Calculated properties

- ordered AlTa₀.₅Nb₀.₅O₄ in Cm, nitrogen incorporated on the oxygen sublattice (site 8 of 8), 4.17% N-doped: HSE06 unit-cell edge length a 12.08 angstrom, b lattice parameter 3.783 angstrom, lattice parameter c 6.479 angstrom, average bond length at the dopant site (4 nearest neighbors) 2.062 angstrom, relative change in volume per atom 0.493 %
- FeCrSi in F4̄3m, bismuth incorporated on the silicon sublattice, on 1 of 16 sublattice sites: r²SCAN unit-cell edge length a 5.351 angstrom, average bond length at the dopant site (4 nearest neighbors) 2.479 angstrom, relative change in volume per atom 2.280 %
- damiaoite (In₂Pt), sodium incorporated on the platinum sublattice, on 1 of 8 sublattice sites: r²SCAN unit-cell edge length a 6.477 angstrom, average bond length at the dopant site (8 nearest neighbors) 2.995 angstrom, relative change in volume per atom 3.459 %
- η-Fe₅Si₃, lithium incorporated on the iron sublattice (8-fold site), 5% Li-doped: PBEsol unit-cell edge length a 6.603 angstrom, lattice parameter c 4.606 angstrom, average bond length at the dopant site (8 nearest neighbors) 2.330 angstrom, relative change in volume per atom -0.582 %
- InAl5As6 in P-4m2, Ge substituting for Al (site 2 of 3), 10% Ge: r²SCAN unit-cell edge length a 4.084 angstrom, lattice parameter c 17.24 angstrom, average bond length at the dopant site (4 nearest neighbors) 2.542 angstrom, relative change in volume per atom 1.039 %
- NbW3S5Te3 in P3m1, Sb substituting for Te (site 1 of 3), 1 in 12: r²SCAN+rVV10 unit-cell edge length a 3.336 angstrom, lattice parameter c 26.13 angstrom, average bond length at the dopant site (3 nearest neighbors) 2.778 angstrom, relative change in volume per atom 0.068 %
- HgSe in Cm: r²SCAN unit-cell edge length a 7.581 angstrom, b lattice parameter 4.380 angstrom, lattice parameter c 11.04 angstrom, density 7.810 g/cc, average nearest-neighbor distance 2.681 angstrom, mean nearest-neighbour (NN) distance of selenium for a coordination number of 4 2.683 angstrom; vs lab value: HgSe (tiemannite, F-43m): density 8.266 g/cm³
- MgPo in F-43m: HSE06 unit-cell edge length a 6.653 angstrom, density 5.261 g/cc, average nearest-neighbor distance 2.881 angstrom, mean nearest-neighbour (NN) distance of magnesium for a coordination number of 4 2.881 angstrom; vs lab value: MgPo (NiAs type, P63/mmc): density 6.7 g/cm³ (calculated from lattice parameters)
- CdHg2Zn2Te5 in P1: r²SCAN unit-cell edge length a 4.509 angstrom, b lattice parameter 4.509 angstrom, lattice parameter c 18.68 angstrom
- SnSe in I4/m: r²SCAN unit-cell edge length a 11.81 angstrom, lattice parameter c 3.920 angstrom
- Al₆Zn₃La₂ in P31m, zirconium incorporated on the lanthanum sublattice, on 1 of 6 sublattice sites: r²SCAN unit-cell edge length a 7.714 angstrom, lattice parameter c 4.199 angstrom, average bond length at the dopant site (15 nearest neighbors) 3.245 angstrom, relative change in volume per atom -2.539 %
- MnIn₃Mg₂S₈ in R3̄m, calcium incorporated on the magnesium sublattice, on 1 of 4 sublattice sites: r²SCAN unit-cell edge length a 7.669 angstrom, lattice parameter c 18.40 angstrom, average bond length at the dopant site (4 nearest neighbors) 2.628 angstrom, relative change in volume per atom 2.587 %
- Cu3AsS4 in P-43m, Sn substituting for As, 1 in 4: r²SCAN unit-cell edge length a 5.278 angstrom, average bond length at the dopant site (4 nearest neighbors) 2.435 angstrom, relative change in volume per atom 1.252 %
- Al₁₃Mn₄Si₄ in I4̄m2, copper incorporated on the manganese sublattice, on 1 of 8 sublattice sites: r²SCAN (remark: doubtful: the cells may be in different spin or electronic states, so their differences needn't come from the stated change) unit-cell edge length a 7.633 angstrom, lattice parameter c 10.78 angstrom, relative change in volume per atom 1.830 %
- AlGaAu₂Ca in I4̄m2: r²SCAN unit-cell edge length a 4.172 angstrom, lattice parameter c 11.64 angstrom, density 8.697 g/cc, average nearest-neighbor distance 2.722 angstrom, shortest nearest-neighbor distance 2.589 angstrom
- Sn₅Ge₂Si₅ in P3m1, aluminum incorporated on the silicon sublattice (site 5 of 5), on 1 of 15 sublattice sites: r²SCAN unit-cell edge length a 4.190 angstrom, lattice parameter c 20.93 angstrom, average bond length at the dopant site (4 nearest neighbors) 2.599 angstrom, relative change in volume per atom 0.338 %
- Ti₂Si in I4/mcm: r²SCAN unit-cell edge length a 6.139 angstrom, lattice parameter c 4.920 angstrom, density 4.435 g/cc, average nearest-neighbor distance 2.574 angstrom, mean nearest-neighbour (NN) distance of titanium for a coordination number of 15 2.980 angstrom
- MoSi₂ in Pnma: r²SCAN unit-cell edge length a 6.050 angstrom, b lattice parameter 3.333 angstrom, lattice parameter c 8.376 angstrom
- AlZn₃Pt₄Sr₂ in P4̄m2: r²SCAN unit-cell edge length a 4.263 angstrom, lattice parameter c 10.66 angstrom
- AgPdSrGe₂ in I4̄m2: r²SCAN unit-cell edge length a 4.459 angstrom, lattice parameter c 10.34 angstrom
- ZrHfCSi, slab model of the (110) surface, ~12 Å thick, indexed on the ordered crystal's axes: PBEsol unit-cell edge length a 4.991 angstrom, b lattice parameter 5.024 angstrom, average nearest-neighbor distance 2.403 angstrom, thickness excluding van der Waals radii 10.95 angstrom
- WAl5 in P6322, Co substituting for W, 25% Co: r²SCAN unit-cell edge length a 4.843 angstrom, lattice parameter c 8.810 angstrom, average bond length at the dopant site (12 nearest neighbors) 2.736 angstrom, relative change in volume per atom -1.294 %
- orthorhombic ZnCu₂SiS₄, iron incorporated on the copper sublattice, on 1 of 8 sublattice sites: r²SCAN unit-cell edge length a 7.314 angstrom, b lattice parameter 6.425 angstrom, lattice parameter c 6.119 angstrom, average bond length at the dopant site (4 nearest neighbors) 2.304 angstrom, relative change in volume per atom 0.333 %
- GaIn₂As₃ in C222₁: PBEsol unit-cell edge length a 5.958 angstrom, b lattice parameter 17.81 angstrom, lattice parameter c 5.943 angstrom, density 5.520 g/cc, average nearest-neighbor distance 2.527 angstrom, shortest nearest-neighbor distance 2.476 angstrom